Sn₅SSe₂Te₂ in R3m
functional: r2SCAN
calculated E_g (direct): 0.292 eV

In2GaAlSb3As in P1
functional: PBEsol
remark: doubtful: the gap is so narrow that the bands may be crossed or inverted
calculated electronic band gap: 0.08 eV

SrAs₂Sc₂O₇ in R32
functional: TASK
orientationally averaged effective hole mass (harmonic average): 2.199 mₑ

Cd₂Zn₄SeS₅ in P1, ε_[001] = +1%, uniaxial
functional: PBEsol
remark: without LO-TO splitting
highest phonon wavenumber at q = 0 (without LO–TO splitting): 322 1/cm

Ta₂WAl₉ in Fmmm
functional: r2SCAN-L
formation enthalpy: -0.29 eV/atom

SrSF₆ in C2, in the BaSF₆ lattice
functional: HSE06
calculated E_g (direct): 6.309 eV

Rb₂MnGeS₄ in I4̄2m, in the Rb₂MnSnS₄ lattice
functional: r2SCAN+rVV10
highest spin moment of any atom: 4.469 Bohr magnetons

Au₂In₃Ag in P4̄m2
functional: PBEsol
bulk modulus: 83 GPa

LuGa3SiGe3O14 in C2/m
functional: r2SCAN
mean interatomic distance between lutetium and its 2 nearest neighbouring atoms: 2.254 Å
mean interatomic distance between gallium and its 2 nearest neighbouring atoms: 1.988 Å

Sr₂AuAs in Fm3̄m, in the Ba₂AuAs lattice
functional: RS-DDH
calculated electronic band gap: 0.78 eV

KRb₃BrCl₃F₄ in Amm2
functional: SevenNet-l3i5 (machine-learned potential)
isotropic shear modulus μ (Hill approximation): 6.04 GPa
Hill Young's modulus E_H: 16.07 GPa
highest Gamma-point phonon wavenumber of the calculated cell: 412.6 1/cm
enthalpy of mixing ΔH_mix from the Amm2 end members KRb₃Cl₄F₄ and KRb₃Br₄F₄: -2.226 meV/atom
Poisson's ratio (Voigt–Reuss–Hill average): 0.331
longitudinal wave velocity of the polycrystalline aggregate: 2.868 km/s

Ir2CuPt in Fm-3m
functional: PBEsol
V/N: 13.9 Å³/atom

CaRhCoP2 in I-4m2
functional: r2SCAN+rVV10
calculated electronic band gap: 0.00 eV

PtPbSe in Pca2₁
functional: PBEsol
bulk modulus: 108 GPa

RbLaTl₂I₆ in R3
functional: SevenNet-0 (machine-learned potential)
V/N: 52.9 Å³/atom

Nb₂VMn₃ in P4/mmm, +1% biaxial strain parallel to (110)
functional: SOGGA
average DOS within approximately ±0.2 eV of the Fermi level: 0.378 states/eV per atom
energy relative to the unstrained structure: 2.944 meV/atom
mean in-plane stress (negative in compression): 3.762 GPa